PBE0 run on alpha-quartz SiO2 (space group P3221), Hf on Si's site next to Mg on Si's site finished: double acceptor level (−/2−) above E_v = 4.02 eV
r2SCAN+rVV10 run on Pb₀.₂₅₇Sn₀.₇₄₃Te (space group Fm-3m), substitutionally disordered alloy finished: enthalpy of formation = -0.33 eV per atom
DFT-r2SCAN run on tetragonal Pb₂ZrTiO₆ (PZT 50/50) (space group P4mm), (110) surface, top layer half a plane of Pb₂O₂, then ZrTiO₄ finished: surface energy = 0.93 J/m²
r2SCAN+U+rVV10 run on InCrBr6 (space group C2) finished: energy above the ground-state hull = 7 meV atom⁻¹, ρ = 4.64 g/cm³
r2SCAN with HSE06 band edges run on orthorhombic PbUO₄ (lead uranate) (space group Pbcm), interstitial H atom (Hᵢ), at the chemical potential limit most favorable to the defect finished: defect formation energy with E_F halfway between the VBM and CBM = 0.20 eV
r2SCAN with HSE06 band edges run on orthorhombic KNaS (potassium sodium sulfide) (space group Pnma), interstitial H atom (Hᵢ) finished: ZPL energy for hole capture by the 0 charge state = 2.01 eV, relaxation energy for hole capture in charge state 0 = 1.66 eV, ⟨ħω⟩ (h⁺ capture, initial q = 0) = 125 meV, lower-bound Huang-Rhys factor for capture of a hole by the defect with charge 0 = 13.3, crossing-point barrier for nonradiative multiphonon hole capture by the center in charge state 0 = 0.02 eV
r2SCAN+rVV10 run on CrTaS4 (space group P2/m) finished: magnetic moment per atom = 0.00 μ_B/atom
r2SCAN with HSE06 band edges run on cubic spinel zinc indate, Li on the Zn site (LiZn), at the chemical potential limit most favorable to the defect (remark: further charges may be stable) finished: formation energy (charge +1, Fermi level at VBM) = 2.69 eV, formation energy (charge 0, Fermi level at VBM) = 2.06 eV, formation energy (charge -1, Fermi level at VBM) = 2.74 eV
DFT-r2SCAN run on (100) orthorhombic Ni-Sn compound Ni₃Sn₂ surface (space group Pnma), top layer Sn, then NiSn finished: surface energy = 1.50 J/m²
r2SCAN+U run on CrTa2O6 (space group P42/mnm) finished: enthalpy of formation = -2.91 eV per atom
DFT-r2SCAN run on Ba2Zn2F9 (space group Pnma), neutral Zn vacancy, site 4c at 0.08 0.25 0.74, Zn-rich finished: formation enthalpy = 8.72 eV
r2SCAN with HSE06 band edges run on rhombohedral LiAsF₆ (lithium hexafluoroarsenate) (space group R-3), interstitial H atom (Hᵢ) finished: number of unpaired electrons in the +1 charge state = 0.00, number of unpaired electrons in the 0 charge state = 1, number of unpaired electrons in the -1 charge state = 0.00
r2SCAN+U run on Nb9WO25 (space group C2), (001) surface, ending in half a plane of O over Nb, O, half a plane of O and Nb and, on the other side, ending in half a plane of O over half a plane of O and W finished: average surface energy of the two slab faces = 1.11 J/m², average tensile surface stress (τ_11 + τ_22)/2 = 2.0 N/m
r2SCAN+rVV10 with HSE06 band edges run on orthorhombic ordered ZnTe₀.₈S₀.₂ (space group Imm2), interstitial H atom (Hᵢ), at the chemical potential limit most favorable to the defect finished: formation energy (charge +1, Fermi level at VBM) = 0.91 eV, formation energy (charge 0, Fermi level at VBM) = 2.34 eV, formation energy (charge -1, Fermi level at VBM) = 2.81 eV
DFT-r2SCAN run on (100) orthorhombic Sr-Mg-Pd compound SrMg₄Pd surface (space group Pmma), top layer half a plane of Mg, then Mg and SrMgPd finished: electron work function = 3.29 eV
DD-RSH-CAM run on tetragonal Al₂ZnGeN₄ (space group I-42m), N vacancy (VN) finished: triple donor level (3+/2+) above E_v = 0.87 eV, triple donor level (3+/2+) below E_c = 4.01 eV, double donor level (2+/+) above E_v = 1.01 eV, double donor level (2+/+) below E_c = 3.87 eV, donor level (+/0) above E_v = 4.03 eV, donor level (+/0) below E_c = 0.85 eV
r2SCAN+rVV10 with HSE06 band edges run on hexagonal WS₂ (tungsten disulfide) (space group P-6m2), interstitial H atom (Hᵢ) finished: donor level (+/0) above E_v = 1.08 eV, donor level (+/0) below E_c = 0.61 eV, acceptor level (0/−) above E_v = 1.44 eV, acceptor level (0/−) below E_c = 0.24 eV
r2SCAN with HSE06 band edges run on wurtzite gallium nitride (space group P6₃mc), N vacancy (VN), at the chemical potential limit most favorable to the defect (remark: further charges may be stable) finished: defect formation energy with E_F halfway between the VBM and CBM = 1.65 eV
DFT-r2SCAN run on cubic indium phosphide (space group F-43m), Si–vacancy complex (SiIn–VIn) (remark: Si_In–v_In(+1) can rearrange into a lower defect; the host may rearrange around Si_In–v_In(+1); Si_In–v_In can rearrange into a lower defect) finished: donor level (+/0) above E_v = -0.10 eV
DFT-r2SCAN run on alpha-hexacelsian (barium aluminosilicate), (10-11) surface, top layer AlO, then O, from the bulk band edges finished: electron affinity (EA) = 2.25 eV
DFT-HSE06 run on sinoite (disilicon dinitride oxide), vacancy–H complex (V_O–Hᵢ) (remark: shallow levels aren't counted) finished: minimum stable charge = -2 e
DFT-HSE06 run on hexagonal Ca₂CuZn₂P₃ (calcium copper zinc phosphide) (space group P6₃/mmc), C on the P site (CP), 4f site at (1/3, 2/3, 0.07) finished: acceptor level (0/−) above E_v = 0.02 eV, acceptor level (0/−) below E_c = 0.87 eV
DFT-r2SCAN run on orthorhombic TiSrSi₂O₇ (space group Cmcm), neutral Sr vacancy (VSr), Sr-rich chemical potentials finished: energy of formation with atoms fixed at their unrelaxed positions = 12.29 eV
r2SCAN with HSE06 band edges run on CaSi(BO3)2 (space group R-3), interstitial H finished: transition level (+/−) above E_v = 4.32 eV, transition level (+/−) below E_c = 3.53 eV
DFT-HSE06 run on beta-silicon nitride, Mg–O complex (Mg_Si–Oᵢ) (remark: Mg_Si–O_i(0) can rearrange into a lower defect; Mg_Si–O_i can rearrange into a lower defect) finished: pair binding energy for Mg_Si (q = 0) + Oᵢ (q = 0) ⇌ (Mg_Si-Oᵢ) (q = 0) (> 0 is attractive) = 1.40 eV
r2SCAN+rVV10 run on Ba3Al2S6 (space group C2/c), (001) surface, ending in Ba over S finished: surface energy = 0.68 J/m²
r2SCAN with HSE06 band edges run on K2NiF4-type Ca2GeO4 (space group I4/mmm), Ge vacancy finished: zero-phonon line for electron capture in charge state -3 = 2.62 eV, Franck-Condon shift d_FC for capture of an electron by a center of charge -3 = 1.04 eV, average vibrational quantum for electron capture by a centre of charge -3 = 45 meV, lower limit of the Huang-Rhys parameter for electron capture at q = -3 = 23.0, classical barrier for electron capture by multiphonon emission at a center of charge -3 = 0.60 eV, emission maximum assuming radiative electron capture by a center of charge -3 = 1.58 eV
DFT-HSE06 run on tetragonal BiGa₂S₄ (bismuth gallium sulfide) (space group P4/nnc), P on the S site (PS) finished: donor level (+/0) above E_v = 0.69 eV, donor level (+/0) below E_c = 2.61 eV, acceptor level (0/−) above E_v = 0.79 eV, acceptor level (0/−) below E_c = 2.51 eV
r2SCAN with HSE06 band edges run on CuMg2GaSe4 (space group I-42m), N on Se's site (remark: further charges may be stable) finished: number of unpaired electrons in the 0 charge state = 1, number of unpaired electrons in the -1 charge state = 0.00
DFT-HSE06 run on orthorhombic LiBiO₂ (lithium bismuth oxide) (space group Ibam) finished: theoretical single-layer band gap = 3.56 eV
DFT-r2SCAN run on Co₀.₅Ni₁.₅B (space group I4/mcm), substitutionally disordered alloy finished: mixing energy = 21.2 meV atom⁻¹, symmetric Margules parameter W = 0.169 eV per shared site, total spin moment per atom = 0.25 μ_B/atom, ρ = 8.31 g/cm³, (V − V_Vegard)/V_Vegard = 0.1 %
DFT-r2SCAN run on BaPtAuAl5 (space group Imm2), (011) surface, ending in half a plane of Ba over Al finished: average surface energy of the two slab faces = 1.17 J/m², average tensile surface stress (τ_11 + τ_22)/2 = 1.3 N/m